With r2SCAN, we obtain for manganese incorporated on the hafnium sublattice (MnHf) in HZO (HfZrO4) in Pc, #7 (total magnetization (μB): 4 for q = -1, 5 for q = -2) (remark: such barriers missed their lab check, and real ones can be far lower) a Marcus capture barrier (electron capture at charge -1) of 0.14 eV.
Calculations on a boron–vacancy defect pair (BGa–VGa) in alpha-gallium nitride (total magnetization (μB): 2 for q = -1, 1 for q = -2) with DD-r2SCAN (remark: such barriers missed their lab check, and real ones can be far lower) yield a Marcus capture barrier (electron capture at charge -1) of 0.35 eV and a Marcus capture barrier (hole capture at charge -2) of 0.91 eV.
With r2SCAN, we obtain for a gallium interstitial (Ga_i) in monoclinic gallium oxide (total magnetization (μB): 0 for q = +3, 1 for q = +2) (remark: one charge is never the lowest (negative U); the host also self-traps holes; from an extrapolated curve; such barriers missed their lab check, and real ones can be far lower) a Marcus capture barrier (hole capture at charge +2) of 0.38 eV.
With HSE06, we obtain for an oxygen interstitial (O_i) in IGZO (InGaZnO4) in P2/m, #10 (ordered-cation model, N↑ − N↓ equivalent to 1 μB at q = -1 and 0 μB at q = -2) (remark: one charge is never the lowest (negative U); other motions may carry the capture; such barriers missed their lab check, and real ones can be far lower) a Marcus capture barrier (hole capture at charge -2) of 0.09 eV.
With HISS, we obtain for a nitrogen vacancy defect (VN) in β-silicon nitride (on N bonded to 3 Si at 1.74 Å on average, magnetization 0 μB per cell at charge -1 and 1 μB per cell at charge -2, not the lowest-energy form at charge -2) (remark: such barriers missed their lab check, and real ones can be far lower) a Marcus capture barrier (electron capture at charge -1) of 0.00 eV.
With DD-r2SCAN, we obtain for nitrogen incorporated on the oxygen sublattice (NO) in monoclinic hafnium oxide in P21/c, #14 (on O bonded to 3 Hf at 2.08 Å on average, magnetization 1 μB per cell at charge +2 and 0 μB per cell at charge +1, not the lowest-energy form at charge +1) (remark: it has rearranged away from the named sites; one charge is never the lowest (negative U); the host also self-traps holes; such barriers missed their lab check, and real ones can be far lower) a Marcus capture barrier (hole capture at charge +1) of 0.17 eV.
Calculations on Mg on Si's site next to a vacancy of C in 4H-SiC in P63mc (on the hexagonal site of C and the quasi-cubic site of Si, net spin 0 μB at charge 0 and 1 μB at charge -1) with DD-r2SCAN (remark: such barriers missed their lab check, and real ones can be far lower) yield a Marcus capture barrier (electron capture at charge 0) of 0.25 eV and a Marcus capture barrier (hole capture at charge -1) of 1.87 eV.
Calculations on S on Si's site next to interstitial Ni in diamond cubic Si in Fd-3m (net spin 1 μB at charge +1 and 0 μB at charge 0, in a metastable form at charge +1) with DD-r2SCAN (remark: it has rearranged away from the named sites; such barriers missed their lab check, and real ones can be far lower) yield a Marcus capture barrier (electron capture at charge +1) of 0.30 eV and a Marcus capture barrier (hole capture at charge 0) of 0.09 eV.
Calculations on a magnesium–hydrogen defect pair (Mg_Si–H_i) in low quartz (silica) (total magnetization (μB): 1 for q = +2, 0 for q = +1) with HSE06 (remark: it has rearranged away from the named sites; the same atoms are lower as another defect; from an extrapolated curve; such barriers missed their lab check, and real ones can be far lower) yield a Marcus capture barrier (hole capture at charge +1) of 0.18 eV.
With r2SCAN, we obtain for iridium at an interstitial site (Ir_i) in cubic gallium arsenide (total magnetization (μB): 1 for q = 0, 0 for q = -1) (remark: other motions may carry the capture; such barriers missed their lab check, and real ones can be far lower) a Marcus capture barrier (hole capture at charge -1) of 0.41 eV.
With DD-r2SCAN, we obtain for cobalt incorporated on the silicon sublattice (CoSi) in zinc-blende SiGe (atomically ordered alloy, net magnetization 1 μB/cell (q = 0), 2 μB/cell (q = -1)) (remark: may be a broken-symmetry spin state; the carrier changes its orbital on the way; other motions may carry the capture; such barriers missed their lab check, and real ones can be far lower) a Marcus capture barrier (hole capture at charge -1) of 0.30 eV.
Calculations on a beryllium–vacancy defect pair (BeAl–VAl) in wurtzite aluminum nitride (total magnetization (μB): 0 for q = -2, 1 for q = -3) with HISS (remark: the spin is unsure; may be a broken-symmetry spin state; the pair isn't bound at some charges; other motions may carry the capture; such barriers missed their lab check, and real ones can be far lower) yield a Marcus capture barrier (electron capture at charge -2) of 1.54 eV.